{"compound": "CdSe(000-1)–Pt interface", "method": "r2SCAN", "interface energy [J/m²]": 0.778}
{"compound": "SiGe(001)–CaSi interface", "method": "r2SCAN", "interface energy [J/m²]": 0.458}
{"compound": "Si(111)–W5Si3 interface", "method": "r2SCAN", "interface energy [J/m²]": 1.38}
{"compound": "InAs(110)–V interface", "method": "r2SCAN", "interface energy [J/m²]": 0.182}